Ga5As4Sb [R3m]
functional: DFT (PBE)
E_f: -0.3 eV per atom

La₃YO₄I₄ [I4mm]
functional: PBE+D3(BJ)
E_f: -3.0 eV per atom